Crystal; Space group; Theory; Electron effective mass [m_e]
HfZrGeTiO8; I-4; PBE; 2.38